First-principles data

crystal, symmetry, system, theory, result
CsK2Al3Bi3H3, "R3, No. 146", -, DFT-HSE06, highest zone-centre vibration of the computed cell 1596 cm⁻¹; energy of mixing from CsAlBiH and KAlBiH in the P3m1 structure 3.827 meV/atom
In2TeS, P1, -, SevenNet-l3i5+D3(BJ) (machine-learned potential), highest zone-centre vibration of the computed cell 245.3 cm⁻¹
AlB2-type MnB2, "P6/mmm, No. 191", "[0001], [11-20] shear strain component = +1.12%", SevenNet-l3i5 (machine-learned potential), highest zone-centre vibration of the computed cell 898.7 cm⁻¹; energy relative to the unstrained cell 0.133 meV/atom; shear stress 0.511 GPa
CuAgO, "Cmcm, No. 63", -, PET-OMat-S (machine-learned potential), highest zone-centre vibration of the computed cell 618.8 cm⁻¹
H2AsPZrO6, "P3, No. 143", -, HSE06+D3, highest zone-centre vibration of the computed cell 2557 cm⁻¹
BaSrCa4P4, C2/m, -, DFT-r2SCAN, highest zone-centre vibration of the computed cell 271.1 cm⁻¹; energy of mixing from BaCa2P2 and SrCa2P2 in the P-3m1 structure 6.038 meV/atom
NaLi2TlI4, "Cmmm, No. 65", -, PET-MAD-S 1.6+D3(BJ) (machine-learned potential), highest zone-centre vibration of the computed cell 201.7 cm⁻¹
Lu2TaNbO8, "I-4, No. 82", -, SevenNet-l3i5 (machine-learned potential), highest zone-centre vibration of the computed cell 772.5 cm⁻¹
SiGe3S4Se4, "P1, No. 1", -, r²SCAN+D3(BJ), highest zone-centre vibration of the computed cell 532.1 cm⁻¹; energy of mixing from SiSSe and GeSSe in the P21/c structure 0.529 meV/atom
KRbCl2F2, "Cmcm, No. 63", -, PBEsol+D3, highest zone-centre vibration of the computed cell 438.0 cm⁻¹; energy of mixing from RbClF and KClF in the I4/mmm structure 6.035 meV/atom
SrH2PbO2BrCl, "Cm, No. 8", -, DFT-HSE06, highest zone-centre vibration of the computed cell 3822 cm⁻¹; energy of mixing from SrH2PbO2Br2 and SrH2PbO2Cl2 in the Cm structure 3.729 meV/atom
NaLiCdSnTe4, "I-4, No. 82", -, DFT-HSE06, highest zone-centre vibration of the computed cell 288.6 cm⁻¹